DFT results

formula & space group & case & method & surface energy σ [J m⁻²] \\
\hline
(112̄0) MgZnO₂ surface & R3̄m, rhombohedral & 9.0 Å film & MACE-MPA-0+D3(BJ) (machine-learned potential) & 2.16 \\